Computed values

Within HSE06, a (010)-oriented surface of monoclinic ordered In0.2Al0.8As0.4Sb0.6 [Cm] (6.4 Å slab) is found to have an electron affinity of 4.72 eV.
Within PBEsol, a (100)-oriented surface of tetragonal Li2ZnSiS4 [I-4] (13.8 Å slab) is found to have an electron affinity of 3.49 eV.
A neutral Te-site vacancy (site 2 of 2) in a sheet of ordered MoSe1.6Te0.4 (30-atom supercell) was studied in PBEsol (remark: doubtful), where its electron affinity equals 4.34 eV.
A (101)-oriented surface of tetragonal SrGaAlSe4 [P4/nbm] (9.6 Å slab) was studied in r2SCAN, where its electron affinity equals 3.55 eV.
Within LDA, an atomically thin sheet of monoclinic ordered MoSe0.5Te1.5 [Cm] (3 ML) (remark: doubtful) is found to have an electron affinity of 4.69 eV.
A (100)-oriented surface of orthorhombic CrAsTe [Pca21] (9.4 Å slab) was studied in SCAN+rVV10, where its electron affinity equals 4.88 eV.
A (001)-oriented surface of monoclinic Ba2NbN3 [C2/c] (13.1 Å slab) was studied in PBEsol, where its electron affinity equals 1.88 eV.
A (010)-oriented surface of orthorhombic BeZnTe2 [Pmc21] (14.3 Å slab) was studied in mTASK, where its electron affinity equals 2.27 eV.
Within r2SCAN, the (100) surface of CsPb2Cl5 [Immm] (8.7 Å film) is found to have an electron affinity of 2.85 eV.
Within r2SCAN, a (001)-oriented surface of monoclinic ScCuSe2 [C2/m] (11.7 Å slab) is found to have an electron affinity of 3.78 eV.
Within r2SCAN, a (001)-oriented surface of cubic YTiF6 [Fm-3m] (8.2 Å slab) is found to have an electron affinity of 3.45 eV.
Within LDA, the (100) surface of SrSnS2 [P21/m] (12.6 Å film) is found to have an electron affinity of 3.70 eV.
An atomically thin sheet of monoclinic ZrPtSSe3 [Pm] (thickness 1 layer) was studied in r2SCAN+D3(BJ)-ATM (remark: doubtful), where its electron affinity equals 4.84 eV.
Within HSE06, the (11-20) surface of InAl3P2Sb2 [P3m1] (10.4 Å film) is found to have an electron affinity of 3.75 eV.
Within HISS, a (010)-oriented surface of monoclinic ordered Hg0.5Zn0.5Se [Cm] (10.3 Å slab) is found to have an electron affinity of 4.28 eV.
Within r2SCAN, a (010)-oriented surface of orthorhombic KCO2H [Cmcm] (10.2 Å slab) is found to have an electron affinity of 2.18 eV.
A sheet of InGaTe2 [P3m1] (2 layers) was studied in r2SCAN+rVV10 (remark: doubtful), where its electron affinity equals 3.98 eV.
Within HSE12, a (100)-oriented surface of orthorhombic PbCd4Te5 [Imm2] (6.9 Å slab) is found to have an electron affinity of 3.42 eV.
Within optB88-vdW, the (001) surface of K2CdSnS4 [I-42m] (13.4 Å film) is found to have an electron affinity of 5.65 eV.
Within HSE06, a (001)-oriented surface of cubic IrPTe [P213] (6.0 Å slab) is found to have an electron affinity of 4.33 eV.
An atomically thin sheet of rhombohedral CaMgP2Se6 [R3] (2 ML) was studied in MGGAC, where its electron affinity equals 3.88 eV.
A sheet of Pt2SSe3 was studied in LDA (remark: doubtful), where its electron affinity equals 4.82 eV.
Within r2SCAN, the (110) surface of BeSiSb2 [I-42d] (12.3 Å film) is found to have an electron affinity of 4.69 eV.
Within HSE06, a (100)-oriented surface of orthorhombic Nb2TiVO8 [Imm2] (10.0 Å slab) (remark: doubtful: a label or description may not fit the structure that was computed) is found to have an electron affinity of 4.32 eV.